DFT results

Crystal	Symmetry	System	Theory	Remark	Substitution energy E_sub [eV]
MgBi2O6	#136	substitutional Au on the Bi site (Au(Bi)), 1 of 8 replaced	vdW-DF2	doubtful: it includes the strain energy of another functional's geometry	3.59
MgB4	Pnma	N substituting for B (4-fold site), 1 in 32	r2SCAN meta-GGA	-	1.23
Y3Pt2Ni	#11	substitutional Sc on the Y site (Sc(Y)) (next to 1 Ni and 6 Pt), 1 of 12 replaced	HSE06 hybrid DFT	-	0.15
Ti2MnPd9	#123	substitutional Re on the Mn site (Re(Mn)), 1 of 4 replaced	PET-OMat-S (machine-learned potential)	-	1.90
D022 vanadium trialuminide	#139	substitutional Re on the vanadium site (Re(V)), 1 of 9 replaced	DFT (PBEsol)	-	0.56
BeZn3Te4	P-4m2	Se substituting for Te (next to 2 Be and 2 Zn), 1 in 16	HSE06 hybrid DFT	doubtful: it includes the strain energy of another functional's geometry	-0.41
Cs2CaI4	I4/mmm	Cl substituting for I (2-fold site), 1 in 20	SevenNet-l3i5 (machine-learned potential)	-	-0.73
CuInSTe	#9	substitutional Br on the Te site (Br(Te)), 1 of 8 replaced	PET-OMat-S (machine-learned potential)	-	-0.06